Calculated properties

the gas-phase reaction InCl2(OEt) → InCl2(OH) + C2H4 was studied in PBE0-D3(BJ), where its magnitude of the transition state's imaginary frequency equals 1421 cm-1, its C-H distance in the transition state (breaking bond) equals 1.567 Å, its O-C distance in the transition state (breaking bond) equals 1.667 Å and its O-H distance in the transition state (forming bond) equals 1.131 Å. A nitrogen dopant on a carbon site complexed with an oxygen dopant on a carbon site in 4H-carborundum (4H polytype, charge 0, spin 1/2, on the hexagonal site of C and the quasi-cubic site of C, about Cs symmetry, nucleus: C with 4 Si at 1.87 Å, 1.87 Å from the atom with the most spin, mean of 2 alike) was studied in DD-PBE0 on HSE06 geometries (remark: this charge is never the stable one), where its isotropic ¹³C hyperfine coupling a equals 13.2 MHz, its axial ¹³C hyperfine coupling b (A∥ = a + 2b) equals 3.05 MHz and its net spin on the atom (in its Voronoi cell) equals 0.037 electrons. Within r2SCAN+rVV10//rev-vdW-DF2, dissociation of adsorbed RuO(acac) into adsorbed RuO and adsorbed acetylacetonate on the (10-15) surface of Ru (acac: acetylacetonate) (remark: the same calculation in rev-vdW-DF2 missed its lab check) is found to have an activation barrier from the adsorbed reactant of 0.93 eV. wurtzite Al0.67Sc0.33N with La on 8.33% of the cation sites ((0001) film at +2% biaxial strain, one quasi-random Al28Sc16La4N48 cell) was studied in r2SCAN+rVV10, where its volume per cation site equals 24.85 Å³, its c/a ratio equals 1.465, its mean internal parameter u equals 0.4077 and its mean in-plane stress (positive if tensile) equals 4.6 GPa. a shorted metal/Al₀.₆₇Sc₀.₃₃N/metal structure ((0001)-oriented wurtzite film, Re(0001) electrodes) (hcp rhenium contacts strained to fit a film 8 cation layers thick, ordered alloy with the less common cation in zigzag chains, sharp interfaces, single polarization domain) was studied in RPBE on r2SCAN+rVV10 geometries (remark: the same calculation in HSE06 missed its lab check), where its electron barrier (interface that the polarization points away from) equals 1.04 eV, its electron barrier (interface that the polarization points toward) equals 1.17 eV, its hole barrier (interface that the polarization points away from) equals 1.95 eV and its hole barrier (interface that the polarization points toward) equals 1.82 eV. Within ωB97M-V//ωB97X-D3(BJ), the gas-phase dissociation SiH2(AsH3)⁺ (rearranged) → SiH2 + AsH3⁺ (remark: not checked against measurements) is found to have a dissociation energy at 0 K of 3.33 eV. Within HSE06-D3(BJ)//r2SCAN+rVV10, the reaction O-H* + HfCp(NMe2)3 → O-Hf(C5H5)(NMe2)2* + HNMe2 (HfCp(NMe2)3 = (cyclopentadienyl)tris(dimethylamido)hafnium) on amorphous SiO2 with 4.1 OH per nm² (1.45 nm² cell) (remark: not checked against measurements; one patch of a glass that a learned potential made; the slab has a lower form) is found to have a reaction energy (from the separated reactants to the adsorbed products) of -2.02 eV, a reaction energy (from the separated reactants to the separated products) of -1.90 eV and a desorption energy of the gaseous product of 0.12 eV. Substitutional gold complexed with a hydrogen interstitial in diamond cubic elemental silicon (charge 0, Cs symmetry, atom: the defect's H, with 1 Si and 1 Au as neighbours) was studied in DFT-r2SCAN (remark: the ground state's spin is unsure), where its bond angle Si-H-Au equals 96 degrees. A surface Cu atom (bonded to 9 Cu, and to N of the adsorbate; 0.1 Å above the adsorbate-free surface's top heavy atom; one of 2 alike) beside intact adsorbed benzotriazole on uncovered (111) face of copper (coverage 1.14 × 10¹⁴ cm⁻²) was studied in r2SCAN ΔSCF on r2SCAN+rVV10 geometries (remark: its lab check passed, but had no case like this), where its core-level Cu 2p3/2 binding energy (from the Fermi level, calibrated to one measured line) equals 932.64 eV, its core-level Cu 2p3/2 binding-energy shift (relative to the substrate's own line) equals -0.16 eV, its initial-state part of the Cu 2p3/2 shift (relative to the substrate's own line) equals -0.13 eV and its final-state (screening) part of the Cu 2p3/2 shift (relative to the substrate's own line) equals -0.03 eV. The reaction O-Hf(C5H5)(NMe2)2* + H2O → O-Hf(C5H5)(NMe2)(OH)* + HNMe2 (co-reactant's ligand exchange; following O-H* + HfCp(NMe2)3 → O-Hf(C5H5)(NMe2)2* + HNMe2; the grafted Hf is bonded to two O of the surface) on hydroxylated monoclinic ZrO₂(-111) with 4.5 bridging OH/nm² (surface cell area 1.33 nm²) was studied in transition-state theory on ωB97M-V//r2SCAN+rVV10 (remark: r2SCAN+rVV10 missed its lab check on barriers; a higher saddle may lie on the way; the barrier may be largely the molecule's release from another site), where its log10 of the rate of crossing the barrier in s⁻¹ (from the gas at 1 Torr, per free site, 300 °C) equals 4.1, its log10 of the rate of crossing the barrier in s⁻¹ (from the gas at 1 Torr, per free site, 400 °C) equals 3.7, its log10 of the rate constant of crossing the barrier in s⁻¹ (from the adsorbed state, 100 °C) equals 2.1, its log10 of the rate constant of crossing the barrier in s⁻¹ (from the adsorbed state, 200 °C) equals 4.3, its log10 of the rate constant of crossing the barrier in s⁻¹ (from the adsorbed state, 300 °C) equals 5.8 and its log10 of the rate constant of crossing the barrier in s⁻¹ (from the adsorbed state, 400 °C) equals 6.8. A silicon dopant on a hafnium site complexed with an oxygen monovacancy in monoclinic hafnium dioxide (space group #14) (lowest formation energy configuration for each q) was studied in DD-r2SCAN (remark: its two charges lie on unlike sites or axes; not checked against measurements), where its transition level above valence band (+2/0) equals 4.53 eV, its pressure coefficient of the transition level's height above the valence band (+2/0) equals 17 meV/GPa and its pressure coefficient of the transition level's depth below the conduction band (+2/0) equals -9 meV/GPa. Within r2SCAN+rVV10, silicon-doped ZrO₂, antipolar orthorhombic phase (Pbca), dopant concentration 6.25% of cation sites (in-plane cell vectors of the polar phase's (111) plane scaled by +2% biaxial strain, own orientation of lowest energy, one special quasi-random Zr₃₀Si₂O₆₄ cell) (remark: not checked against measurements) is found to have an energy relative to the monoclinic film of 37.3 meV per formula unit. Within DD-PBE0, substitutional F at the O site in a-InGaZnO with In:Ga:Zn = 2:2:1 (O site with d(O–Ga) = 1.93 Å, d(O–In) = 2.09, 2.15 Å and d(O–Zn) = 2.15 Å in the defect-free cell, εF at CBM, μ = ½E(F₂) and ½E(O₂)) (remark: a learned potential made the glass; not checked against measurements; one site in one model) is found to have a formation energy (charge +1) of -0.56 eV. Within harmonic transition-state theory on RPBE//rev-vdW-DF2, the SiF₃CH₃* fragmentation step giving CH₃* + SiF₃* on an Mo(110) slab (remark: the saddle is mainly another motion than the bond's breaking; the reactant is unbound in this method, so this means little) is found to have a log10 of the forward rate constant in s⁻¹ (200 °C) of 2.0, a log10 of the forward rate constant in s⁻¹ (300 °C) of 3.5 and a log10 of the forward rate constant in s⁻¹ (400 °C) of 4.6. Within DFT-HSE06, an aluminum dopant on a copper site in cuprite (dicopper oxide) is found to have a distance from the Al atom to its nearest neighbour, O (charge +2) of 1.73 Å, a displacement of the Al atom from the lattice site (charge +2) of 0.58 Å, a distance from the Al atom to its nearest neighbour, O (charge +1) of 1.76 Å, a displacement of the Al atom from the lattice site (charge +1) of 0.58 Å, a distance from the Al atom to its nearest neighbour, O (charge 0) of 1.78 Å and a displacement of the Al atom from the lattice site (charge 0) of 0.54 Å. the gas-phase dissociative electron attachment e⁻ + Ga(NEt2) → Ga + NEt2⁻ was studied in PBE0-D3(BJ)//ωB97X-D3(BJ) (remark: not checked against measurements), where its thermochemical threshold energy at 0 K equals 2.41 eV. the cleavage of the Ge-H bond in Ge(GeH₃)₂F-H (Ge cluster model) by aqueous OH⁻ (3 additional explicit H₂O, etchant at 1 mol L⁻¹, associative reaction path) was studied in r2SCAN-D4/SMD//B3LYP-D4 (remark: this method missed its lab check), where its Gibbs energy of the reactant complex relative to the separated reactants (25 °C) equals 31.5 kJ/mol, its Gibbs energy of the first transition state relative to the separated reactants (Ge-O forms and 2 H transfers, 25 °C) equals 30.9 kJ/mol, its Gibbs energy of the first intermediate relative to the separated reactants (adduct, 25 °C) equals -3.1 kJ/mol, its Gibbs energy of the second intermediate relative to the separated reactants (with the bond broken and a new group on the center, 25 °C) equals 77.6 kJ/mol, its Gibbs energy of the third transition state relative to the separated reactants (H transfer, 25 °C) equals 73.2 kJ/mol and its Gibbs energy of the product complex relative to the separated reactants (25 °C) equals -27.9 kJ/mol. Within LAK, YReB₄ (space group #55) (r²SCAN geometry, c < a < b setting) is found to have a product ρλ of resistivity and mean free path (constant mean free path, along a) of 22.6 ×10⁻¹⁶ Ω m², a product ρλ of resistivity and mean free path (constant mean free path, along b) of 46.2 ×10⁻¹⁶ Ω m², a product ρλ of resistivity and mean free path (constant mean free path, along c) of 30.1 ×10⁻¹⁶ Ω m² and a product ρλ of resistivity and mean free path (constant mean free path, from the conductivity's mean over directions) of 30.3 ×10⁻¹⁶ Ω m². An O atom (bonded to 2 In and 1 Ga; 3.11 Å from the defect) at an O vacancy (charge +2; the missing O was bonded to 2 In and 1 Ga; nearest metals In at 2.4 Å, In at 2.5 Å, Ga at 3.0 Å, In at 3.2 Å and Ga at 3.4 Å) in amorphous In-Ga oxide (In:Ga = 3:1) was studied in HSE06 on r2SCAN geometries (remark: such values missed their lab check; a learned potential made the glass), where its quadrupole coupling C_Q of ¹⁷O equals 4.31 MHz. the SnS monolayer (SnS structure type) (+4% zigzag strain, transverse lattice parameter fixed, optimized from a polar starting geometry) was studied in r2SCAN+rVV10 (remark: not checked against measurements), where its 2D stress along the armchair axis (positive if tensile) equals 0.61 N/m and its 2D stress along the zigzag axis (positive if tensile) equals 1.49 N/m. the gas-phase dissociative electron attachment e⁻ + SiMe2(NC4H8) → SiMe2 + NC4H8⁻ (ligand: pyrrolidino) was studied in CCSD(T)//ωB97X-D3(BJ) (remark: not checked against measurements), where its thermochemical threshold energy at 0 K equals 2.28 eV. Within DFT-r2SCAN, an O atom (bonded to 2 In and 1 Ga at 1.82 to 2.16 Å) (the higher in coupling of 2 such) in InGaZnO₄ quenched into the amorphous state at 3 K ps⁻¹ (quenched structure 2, no defects) (remark: such values missed their lab check; a learned potential made the glass) is found to have a quadrupole coupling C_Q of ¹⁷O of 5.30 MHz and a field-gradient asymmetry η of 0.52. Within RPBE, Au/Pt(111) (single adatom) (remark: the same calculation in r2SCAN+rVV10 missed its lab check on metal adatoms) is found to have an adsorption energy from the free atom (negative if bound) of -2.314 eV. Within DFT-HSE06, N on O's site in amorphous Ga-Zn oxide (Ga:Zn = 1:2) (at an O site originally bonded to Ga at 1.89 Å, Zn at 1.96 Å, Zn at 2.01 Å, Zn at 2.02 Å, Fermi level at the conduction band minimum, against ½N2 and ½O2) (remark: a learned potential made the glass; not checked against measurements, and a related check on crystals missed; a single hole may be bound too weakly; one site in one model) is found to have a formation energy (charge 0) of 4.74 eV. Within HSE06 (partly with r2SCAN force constants) + T-matrix and Boltzmann transport, an antimony dopant on a phosphorus site in 3C-gallium(III) phosphide (charge q = 0, n_def = 1×10²⁰ cm⁻³) (remark: the same calculation in r2SCAN missed its lab check) is found to have a mean phonon-defect scattering rate from the mass change alone (0.5 THz) of 0.015 ns⁻¹, a mean phonon-defect scattering rate from the mass change alone (1 THz) of 0.30 ns⁻¹, a mean phonon-defect scattering rate from the mass change alone (1.5 THz) of 2.3 ns⁻¹, a mean phonon-defect scattering rate from the mass change alone (2 THz) of 17 ns⁻¹ and a mean phonon-defect scattering rate from the mass change alone (3 THz) of 37 ns⁻¹. Within r2SCAN+rVV10, a freestanding (001)-oriented film of TiO₂ in the α-PbO₂ structure (Pbcn, 7 cation layers thick) (Miller indices referred to a 4.5 × 5.5 × 4.9 Å cell, clean surface) (remark: not checked against measurements) is found to have a mean bond length in cation layer 1 (counted from the surface, mean of both faces) of 1.877 Å, a mean bond length in cation layer 2 (counted from the surface, mean of both faces) of 1.937 Å, a mean bond length in cation layer 3 (counted from the surface, mean of both faces) of 1.938 Å and a mean bond length in cation layer 4 (counted from the surface, mean of both faces) of 1.942 Å. A tungsten dopant on a molybdenum site in dimolybdenum nitride (space group #141) was studied in PBEsol on r2SCAN geometries (remark: not checked against measurements; the host's order may not be its lowest; the perfect host can distort, which makes this less sure; may not be converged with the cell's size), where its solution energy (against bulk W and bulk Mo) equals -0.05 eV. Within RPBE//rev-vdW-DF2, RhCl(PF3)2 adsorbed on Rh(211) (remark: the same calculation in rev-vdW-DF2 missed its lab check on binding energies; a bond is so stretched that an adsorbate may be little more than its pieces; some starts fell apart, so it may be short-lived) is found to have a harmonic free energy of adsorption at 10 Pa (200 °C) of -0.84 eV, a harmonic free energy of adsorption at 10 Pa (300 °C) of -0.57 eV and a harmonic free energy of adsorption at 10 Pa (400 °C) of -0.29 eV. Within PBE0-D4//rev-vdW-DF2, solid Fe(C5Me5)2 (molecular crystal, space group Cmce, 2 formula units per primitive cell) (remark: the same calculation in rev-vdW-DF2 missed its lab check on differences between like compounds) is found to have a static sublimation energy (no vibrations) of 96.2 kJ/mol, a sublimation enthalpy at 298 K of 92.2 kJ/mol and a D4 dispersion part of the static sublimation energy of 111.7 kJ/mol. the AbC/AcB structure of antiparallel (AP) bilayer HfS₂ (εxx = εyy = -2%, atomic planes listed from the bottom, A/B/C for anions and a/b/c for cations) was studied in r2SCAN+rVV10 (remark: not checked against measurements), where its interlayer spacing between the facing atomic planes equals 3.092 Å, its electrostatic potential step (vacuum above minus below) equals 48.6 mV, its interlayer shear mode of rigid layers equals 13.3 cm-1, its interlayer breathing mode of rigid layers equals 30.7 cm-1, its mean electrostatic potential at the upper layer's atoms minus the lower's equals 39.9 mV and its electron transfer from the lower layer to the upper equals -1.14 ×10¹² cm⁻². Within r2SCAN+rVV10, wurtzite AlN with Be on 12.5% of the cation sites and Sn on 12.5% of the cation sites (stress-free, one quasi-random Al36Be6Sn6N48 cell, single domain) (remark: not checked against measurements) is found to have a piezoelectric constant e33 of 1.55 C/m², a piezoelectric constant e31 of -0.59 C/m², a piezoelectric constant e15 of -0.30 C/m² and a piezoelectric constant e31,f of a clamped film of -1.08 C/m². the gas-phase reaction Ru(CO)4(PF3) → Ru(CO)4 + PF3 was studied in PBE0-D3(BJ), where its Ru-P distance to the leaving ligand in the reactant equals 2.235 Å, its total Wiberg-Mayer bond order to the leaving ligand equals 0.62, its relaxed force constant of the bond that breaks equals 196 N/m, its Bader charge on the leaving ligand in the reactant equals 0.01 e and its electronic dissociation energy to unrelaxed fragments equals 179 kJ/mol.